First-principles data

We ran r2SCAN on BaAs (No. 189) and found that its shear modulus is 18 GPa and its Young modulus is 46 GPa.